[LAK on r2SCAN geometries] low-density a-InGaZnO4 model with ρ = 5.53 g·cm⁻³, Ga atom (bonded to 4 O; to 5 O without the defect; 2.54 Å from the defect) at an O vacancy (charge 0; the missing O was bonded to 1 In, 2 Ga and 1 Zn; nearest metals Ga at 1.7 Å, Zn at 1.8 Å, In at 2.4 Å, Ga at 2.5 Å and Ga at 3.4 Å) (remark: such values missed their lab check; a learned potential made the glass): quadrupole coupling C_Q of ⁷¹Ga = 4.0 MHz